Within r²SCAN, an O atom (bonded to 2 In and 1 Zn at 1.93 to 2.27 Å) in low-density a-InGaZnO₄ model with ρ = 4.75 g·cm⁻³ (defect-free, quenched sample 1) (remark: such values missed their lab check; a learned potential made the glass) is found to have a ¹⁷O quadrupolar coupling constant C_Q of -5.01 MHz and a quadrupolar asymmetry parameter η_Q of 0.82.